1. NaRuF6 (R-3), -1% biaxial strain in the (0001) plane: PET-OMat-S (machine-learned potential) (remark: doubtful: it relaxed to a cell whose proportions differ from the given one's by over 8%) strain energy E_s 0.021 meV atom⁻¹, average in-plane stress (σ_xx + σ_yy)/2 (tensile > 0) -0.035 GPa
2. half-Heusler TaPtGa, +1% axial strain in the [110] direction: PBEsol strain energy E_s 1.065 meV atom⁻¹, stress along the uniaxial loading direction (positive for tension) 2.141 GPa
3. Mg4ZnO5 (I4/mmm), +2.4% biaxial strain in the (001) plane, other dimensions held: PET-OMat-S+D3(BJ) (machine-learned potential) strain energy E_s 12.25 meV atom⁻¹, average in-plane stress (σ_xx + σ_yy)/2 (tensile > 0) 8.012 GPa
4. In4Al2AsSb5 (P3m1, trigonal), +2% biaxial strain parallel to (0001), zero out-of-plane strain: TM strain energy E_s 9.417 meV atom⁻¹, average in-plane stress (σ_xx + σ_yy)/2 (tensile > 0) 2.256 GPa
5. P2Se (P21/m), -0.75% biaxial strain in the (001) plane: r2SCAN+D3(BJ) strain energy E_s 1.038 meV atom⁻¹, average in-plane stress (σ_xx + σ_yy)/2 (tensile > 0) -1.062 GPa
6. K3Sc3Se2STe3 (Cm), +1.6% uniaxial strain along [100], other dimensions held: r2SCAN strain energy E_s 1.724 meV atom⁻¹, stress along the uniaxial loading direction (positive for tension) 1.187 GPa
7. rhombohedral Bi2Te3 (R-3m), -3.6% uniaxial strain along [1-100], other dimensions held: rVV10 strain energy E_s 10.60 meV atom⁻¹, stress along the uniaxial loading direction (positive for tension) -2.709 GPa
8. LaMo2Si2C (P4/mmm, tetragonal), uniaxial ε_[110] = +2.4%, ε_⊥ = 0: PET-OMAD-S (machine-learned potential) strain energy E_s 7.513 meV atom⁻¹, stress along the uniaxial loading direction (positive for tension) 6.241 GPa
9. Mn3Ga2Al (Cmmm, orthorhombic), applied [010]–[001] shear of +3%: PET-OMat-S (machine-learned potential) strain energy E_s 3.479 meV atom⁻¹, σ_shear 2.823 GPa
10. hexagonal GaP, uniaxial ε_[11-20] = +1.6%, ε_⊥ = 0: LDA strain energy E_s 2.531 meV atom⁻¹, stress along the uniaxial loading direction (positive for tension) 2.590 GPa
11. HfNbC2 (R-3m), +2% biaxial strain in the (11-20) plane: PET-OMat-S (machine-learned potential) strain energy E_s 15.19 meV atom⁻¹, average in-plane stress (σ_xx + σ_yy)/2 (tensile > 0) 9.984 GPa
12. TeO3 (R-3c, rhombohedral), +0.8% axial strain in the [0001] direction: PET-OMat-S (machine-learned potential) strain energy E_s 0.390 meV atom⁻¹, stress along the uniaxial loading direction (positive for tension) 1.260 GPa
13. AuGaTe2 (I-42d, tetragonal), +1.2% axial strain in the [110] direction: PBEsol strain energy E_s 0.775 meV atom⁻¹, stress along the uniaxial loading direction (positive for tension) 0.701 GPa
14. Co3Si (P63/mmc), +1.2% uniaxial strain along [0001]: PET-MAD-S 1.6 (machine-learned potential) strain energy E_s 1.697 meV atom⁻¹, stress along the uniaxial loading direction (positive for tension) 4.527 GPa
15. CsLiSnBr4Cl2 (C2, monoclinic), (001) plane strained biaxially by -3%: PBEsol strain energy E_s 4.638 meV atom⁻¹, average in-plane stress (σ_xx + σ_yy)/2 (tensile > 0) -0.748 GPa
16. HfTaNbC3 (Imm2, orthorhombic), uniaxial ε_[100] = -1.5%, ε_⊥ = 0: SevenNet-0 (machine-learned potential) strain energy E_s 3.890 meV atom⁻¹, stress along the uniaxial loading direction (positive for tension) -7.197 GPa